First-principles data

W6Ni7 (R-3m), (10-11) surface, 12.1 Å film by vdW-DF3-opt1 => calculated Eg 0.00 eV
CuZr6Te2 (No. 189), (10-10)-oriented surface, 19.7 Å film by r²SCAN => DOS within ~0.2 eV of EF 0.929 states/eV per atom